With r2SCAN, we obtain for Li3ScTi2Se6 (C2/m) a total magnetic moment per atom of 0.17 Bohr magnetons per atom.
With r2SCAN, we obtain for Ti2PdZn5 (I4/mmm) a total magnetic moment per atom of 0.00 Bohr magnetons per atom.
With r2SCAN+rVV10, we obtain for Tl2US3 (P21/m) a total magnetic moment per atom of 0.00 Bohr magnetons per atom.
With r2SCAN, we obtain for U2Sn2S7 (uranium tin sulfide) (Imm2, No. 44) a total magnetic moment per atom of 0.00 Bohr magnetons per atom.